{"compound": "Ba2OsHO6", "space_group": "No. 8", "system": "K_{Ba}, 1 in 10", "method": "PBEsol", "remark": "not the ground state; doubtful: the moment doesn't fit the electron count, so bands are partly filled on this k-mesh", "net spin magnetic moment per cell [μB]": 3.85, "maximum spin magnetic moment on a single atom [μB]": 0.363}
{"compound": "yttrium silicide YSi3", "space_group": "No. 139", "system": "Gd_{Y} (site 1 of 2), 1 in 8", "method": "r2SCAN", "ΔE_sub [eV]": 0.05}
{"compound": "intermetallic Ti2MoFe(110) slab", "space_group": "No. 123", "system": "4.3 Å film", "method": "optPBE-vdW", "remark": "doubtful: it includes the strain energy of another functional's geometry", "surface energy per unit area [J/m^2]": 2.36}
{"compound": "intermetallic ZrTaIr6", "space_group": "No. 123", "system": "Ir_{Zr}^0, 32-atom cell", "method": "r2SCAN", "average outward movement of the atoms coordinating the defect site [angstrom]": -0.056, "maximum host-atom displacement [angstrom]": 0.072}